Calculated properties

SevenNet-l3i5 (machine-learned potential) run on rhombohedral CrMoC2 (space group R-3m, rhombohedral) finished: formation energy = 0.2 eV per atom